{"formula": "rhombohedral Mo2W3Nb2", "sg": "R-3m", "xc": "DFT-r2SCAN", "nearest-neighbour bond length d(Nb–Mo) [Å]": 2.74, "nearest-neighbour bond length d(W–Mo) [Å]": 2.74}
{"formula": "cubic RuCoTaSc", "sg": "F-43m", "xc": "DFT-r2SCAN", "site-projected magnetic moment of Sc [Bohr magnetons]": -0.10, "site-projected magnetic moment of Ta [Bohr magnetons]": -0.10, "site-projected magnetic moment of Co [Bohr magnetons]": 1.42, "site-projected magnetic moment of Ru [Bohr magnetons]": 0.14}
{"formula": "monoclinic BiRhSb", "sg": "P2_1/c", "xc": "DFT-r2SCAN", "bandgap calculated with spin–orbit coupling (SOC) [eV]": 0.00}
{"formula": "Sr2Ir4AlGe3", "sg": "P-4m2", "xc": "DFT-r2SCAN", "mean Sr Bader volume [Å^3]": 16.8, "mean Ir Bader volume [Å^3]": 25.0, "mean Al Bader volume [Å^3]": 6.9, "mean Ge Bader volume [Å^3]": 15.6}
{"formula": "Cs2Rb2ZnAs2", "sg": "R-3m", "xc": "r2SCAN+rVV10", "average volume per atom [A^3/atom]": 42}
{"formula": "orthorhombic ZnEu2BaO5", "sg": "Pnma", "xc": "DFT-r2SCAN", "300 K effective density of valence-band states N_V [cm^-3]": 2.5e+20, "energy offset ΔE to the next same-spin valence band [eV]": 0.00, "separation of the valence-band edges of the two spin channels [eV]": 0.40}
{"formula": "YSc3Ni2", "sg": "Pmc21", "xc": "DFT-r2SCAN", "CIELAB lightness L*": 76, "a*": 3, "CIELAB b*": 1, "CIELAB chroma C*": 3}
{"formula": "monoclinic CeLa2Rb2S6", "sg": "C2/m", "xc": "r2SCAN with spin–orbit coupling", "SOC-induced valence-band spin splitting [meV]": 0.00, "linear-in-k valence-band spin-splitting parameter [eV Å]": 0.00, "spin-splitting energy ΔE (CB) [meV]": 0.00, "conduction-band spin-splitting coefficient α [eV Å]": 0.00}
{"formula": "Mg8AuZn2", "sg": "C2/m", "xc": "DFT-r2SCAN", "reflectivity (450 nm) [%]": 82, "reflectivity (550 nm) [%]": 82, "reflectivity (633 nm) [%]": 81, "reflectivity (650 nm) [%]": 81}
{"formula": "KYbSiS4", "sg": "P21", "xc": "DFT-r2SCAN", "C11 [GPa]": 76.0, "C12 [GPa]": 14.3, "C13 [GPa]": 11.4, "C22 [GPa]": 64.8, "C23 [GPa]": 9.9, "C33 [GPa]": 39.5}
{"formula": "tetragonal SnBeCu2Te4", "sg": "I-4", "xc": "DFT-HSE06", "calculated smallest valence-to-conduction band separation at the same k-point [eV]": 0.99, "bandgap calculated with spin–orbit coupling (SOC) [eV]": 0.53, "calculated lowest direct energy gap with spin–orbit effects [eV]": 0.74}
{"formula": "hexagonal AlGa2Zn3", "sg": "P6_3/mmc", "xc": "DFT-r2SCAN", "volume-normalised absorption cross-section of a small spherical particle in water over 400–700 nm [μm²/μm³]": 2.4, "volume-normalised absorption cross-section of a small spherical particle in water over 700–1350 nm [μm²/μm³]": 0.51}
{"formula": "tetragonal Ga2Pt2Sr", "sg": "I4/mmm", "xc": "DFT-r2SCAN", "mean Sr Bader volume [Å^3]": 17.9, "mean Pt Bader volume [Å^3]": 23.1, "mean Ga Bader volume [Å^3]": 16.6}
{"formula": "monoclinic LiFeCO7S", "sg": "P2_1", "xc": "DFT-HSE06", "calculated smallest valence-to-conduction band separation at the same k-point [eV]": 3.33}
{"formula": "La8IrAg2", "sg": "C2/m", "xc": "DFT-r2SCAN", "real part of the dielectric function at 633 nm": -11, "imaginary relative permittivity (2nk) at 633 nm": 22}
{"formula": "HfTiNb3", "sg": "Cmcm", "xc": "DFT-r2SCAN", "average Bader charge of Hf [e]": 0.56, "average Bader charge of Ti [e]": 0.79, "average Bader charge of Nb [e]": -0.45}